compound, space group, method, remark, magnetic moment [μ_B/atom], measured
K2TlAgF6, P21/c, DFT (r2SCAN), -, 0.00, -
CoGeZn, Imm2, DFT (r2SCAN), -, 0.06, -
MnCr2O8, Pnnm, r2SCAN+U, -, 0.00, -
zirconium(III) bromide, C2/m, optB86b-vdW, -, 0.00, -
Nd₂O₄Sr, Pnma, DFT (r2SCAN), 4f moments left out, 0.00, -
GaLaNi₄, Cmmm, DFT (r2SCAN), -, 0.00, -
Ga₁₂PdU₄, Im3̄m, DFT (r2SCAN), -, 0.00, -
chromic arsenate, P2₁/c, PBE+U, -, 0.00, -
As₂HgLi₄, Pmma, DFT (r2SCAN), -, 0.00, -
Zn3Al2S6, R3, r2SCANh, -, 0.00, -
MgNi₂P, Pnma, DFT (r2SCAN), -, 0.00, -
MnO₆ReSr₂, P2₁/c, r2SCAN+rVV10, -, 0.35, "saturation moment per atom = 0.28 μB (double perovskite, 4.2 K, at 5 T)"
HgAu2S2, P41, r2SCAN+rVV10, -, 0.00, -
Y2MnMoO6, P21/c, r2SCAN+U, -, 0.30, -
BaOTe₂Ti₂, P4/mmm, DFT (r2SCAN), -, 0.00, -
AsNbTiZr, I4̄, DFT (r2SCAN), -, 0.00, -
CNb₄P₃, P6₃/mmc, DFT (r2SCAN), -, 0.00, -
Cs2CaScI6, P-6m2, DFT (r2SCAN), -, 0.00, -
VNiB, Cmcm, DFT-PBE, -, 0.00, -
NaAlSe2, I4/mcm, HSEsol, -, 0.00, -
AuBa₂Bi₆Pt, Fm3̄m, r2SCAN+rVV10, -, 0.00, -
VMnCo2As2, I-42d, DFT (r2SCAN), -, 0.67, -
AgS₄Tl₂V, Fddd, r2SCAN+rVV10, -, 0.00, -
Cd₄I₅Sb, Cm, DFT (r2SCAN), -, 0.00, -
BCNd₂, C2/m, r2SCAN+rVV10, 4f moments left out, 0.00, -
NaGaSe2, I-42d, DFT-PBE, -, 0.00, -
AgI₂Tl, I4/mcm, hybrid DFT (HSE06), -, 0.00, -
Ti2VH6, I4/mmm, DFT-PBE, -, 0.00, -
B₃Li₃O₈Zn₂, Cm, DFT (r2SCAN), -, 0.00, -
Co₃Mn₂Sc, R3m, DFT (r2SCAN), -, 1.92, -
Au₂KSn₂, I4/mmm, DFT (r2SCAN), -, 0.00, -
Cu₃GdO₆, C2/m, DFT (r2SCAN), the magnetic order is undecided, 0.70, -